Simulation summary

[PBE0-D3(BJ)/SMD//B3LYP-D4] aqueous cleavage of the Si-C bond of SiF3-C≡CH (a cluster model of a low-k film, as made or after a plasma) by OH⁻, 3 further explicit waters, etchant at 1 mol/L, associative path (remark: this method missed its lab check; no saddle was found, so a constrained structure stands in for it): Gibbs energy of the first transition state relative to the separated reactants (Si-O forms and H transfer, 25 °C) = 35.7 kJ/mol
[ωB97M-V/C-PCM//B3LYP-D4] aqueous cleavage of the Ge-Ge bond of GeH2-Ge on an edge of a ten-atom cage cut from germanium and capped with H, as on a (100) face (a cluster model of germanium) by water, 3 further explicit waters, in pure water, direct path with no adduct (remark: this method missed its lab check; no saddle was found, so a constrained structure stands in for it): Gibbs energy of the first transition state relative to the separated reactants (Ge-O forms, Ge-Ge breaks and H transfer, 25 °C) = 174.3 kJ/mol